We ran RPBE on rescaled rev-vdW-DF2 geometries on an atomic O overlayer on Ru(101̄1) (4.5 at./nm² of O) (remark: the same calculation in rev-vdW-DF2 missed its lab check on pure metals) and found that its mean adsorption energy per adsorbed O atom with respect to gaseous H₂O minus H₂, negative = exothermic is -0.19 eV.